Hg2ZnSeTe2 (space group P3m1, #156) (external pressure of 6 GPa) was studied in r2SCAN, where its change in volume equals -10.07 %.
Hg4ZnSe4Te (space group Imm2) (-2% biaxial strain in the (001) plane) was studied in HSE06, where its calculated band gap equals 0.00 eV.
La2YBiO4Te2 (space group Amm2, #38) (-2% uniaxial deformation along [010]) was studied in HSE06, where its calculated smallest direct gap equals 2.000 eV.
Within HSE12, CsCN (space group R3m) is found to have a calculated band gap of 6.73 eV.
ScInSe3 (space group P2/m, #10) was studied in SevenNet-0+D3(BJ) (machine-learned potential), where its volume equals 28.7 Å³/atom.
Within WC, Sr2AgBi (space group P4/mmm, #123) (P4/mmm ordered phase, 33% dissimilar pairs) (remark: doubtful: it includes the strain energy of another functional's geometry) is found to have an energy relative to the Fm-3m order of 107.7 meV/atom.
Cs2RbKCd4P4 (space group C2/m, #12) ((010)-plane biaxial strain: -2%) was studied in r2SCAN, where its volume equals 30.0 Å³/atom.
Within r2SCAN+rVV10, CdPbMg2O4 (space group Pmm2, #25) is found to have a volume of 16.0 Å³/atom.
Within r2SCAN, LaTlSe2 (space group R-3m, #166) is found to have an elastic Debye temperature of 185.9 K.
Zr4N2O5 (space group I4cm, #108) ((110)-plane biaxial strain: +1%) was studied in PBEsol, where its static dielectric constant equals 28.4.
Within LAK, La6GaPb2 (space group Amm2, #38) (remark: doubtful: it includes the strain energy of another functional's geometry) is found to have a formation energy of -0.52 eV/atom.
Co5NiTe8 (space group F-43m, #216) was studied in LDA, where its density of states within about 0.4 eV of the Fermi level equals 0.697 states/eV per atom.
Within HSE06, Ga2Al2NAs3 (space group P-4m2, #115) ((001)-plane biaxial strain: +2.25%) is found to have a calculated smallest direct gap of 1.350 eV and a median energy of the optical transitions of 5.168 eV.
RbLuTe2 (space group P63/mmc, #194) was studied in BEEF-vdW, where its hole mass (harmonic mean over directions) equals 0.396 m_e.
Within PBEsol, L12 Pt3Al ((111)-plane biaxial strain: +1%) is found to have a volume of 14.7 Å³/atom.
Within HSE06+D3(BJ), NS2 (space group P42nm, #102) (external pressure of 2 GPa) is found to have a calculated band gap of 1.89 eV.